Simulation summary

At the r2SCAN level, one impact of a neutral 25 eV Br atom on a-Si3N4 with F and NH (rearranged structure) (straight down the normal, aimed 1.77 Å off the H atom sitting 0.7 Å above the top and 1.30 Å off the N atom at the top, slab at 0 K) (remark: not checked against measurements; a longer run might end differently; one trajectory, not a mean; a learned potential made the glass) shows a lasting energy change (of the relaxed slab holding the Br and whatever left it, at rest, over the untouched slab and the free projectile) of -0.66 eV.

According to RPBE on r2SCAN geometries, one impact of a neutral 25 eV Ar atom on Cl-Si(111) with one Si-Cl bond on each topmost Si atom (incidence normal to the surface, impact site 0.1 Å from the uppermost Si atom, passing 0.10 Å from Cl sitting 2.1 Å above the top and 0.10 Å from Si sitting at the top, target at 0 K) (remark: not checked against measurements; one trajectory, not a mean) has a lasting energy change (of the relaxed slab and whatever left it, at rest, over the untouched slab and the free projectile) of 6.40 eV.

According to r2SCAN+rVV10 on r2SCAN geometries, one impact of a neutral 75 eV Ar atom on ML MoS2 (0° incidence, targeted 0.1 Å from the highest atom, which is S, passing 0.10 Å from S level with the top and 1.73 Å from Mo 1.6 Å under the top, 0 K slab) (remark: not checked against measurements; a longer run might end differently; one trajectory, not a mean) has a lasting energy change (of the relaxed slab and whatever left it, at rest, over the untouched slab and the free projectile) of 6.04 eV.

According to r2SCAN, one impact of a neutral 25 eV Ar atom on α-cristobalite SiO2(101) with 4.9 OCH3 per nm² (incident along the normal, aimed at a point 0.1 Å from the highest Si atom, on a line that passes 1.24 Å from H 1.9 Å above the top and 1.33 Å from C 0.8 Å above the top, slab at 0 K) (remark: not checked against measurements; one trajectory, not a mean) has a lasting energy change (of the relaxed slab and whatever left it, at rest, over the untouched slab and the free projectile) of 0.29 eV.